Q: What does r²SCAN+rVV10 give for SiH3(NSi2H6) adsorbed on model SiOCH: methylated a-SiO2, 2.8 Si-CH3 nm⁻², 1.4 OH nm⁻² (1.45 nm² cell) (remark: one patch of a glass that a learned potential made; the slab may have a lower form)?
A: The shortest distance from the molecule's Si to the surface's O is 3.25 Å and the net Bader charge of the adsorbed molecule is 0.02 e.

Task: estimate the r²SCAN+rVV10 result for (dimethylamino)trimethylsilane adsorbed on a-MoO3 with 4.1 OH/nm² (Mo native oxide model) (1.46 nm² cell) (remark: a lower, reacted state exists; an electron probably moves on adsorption; one patch of a glass that a learned potential made; the adsorbed molecule is an ion).
Answer: shortest distance from the molecule's Si to the surface's O 3.32 Å and net Bader charge of the adsorbed molecule 0.49 e